DFT results

According to HSEsol+SOC, Sr4Au4BiSb in P4/m (remark: doubtful: it includes the strain energy of another functional's geometry) has an alloy formation enthalpy from the P4/mbm parent compounds Sr2Au2Bi and Sr2Au2Sb of 7.361 meV/atom.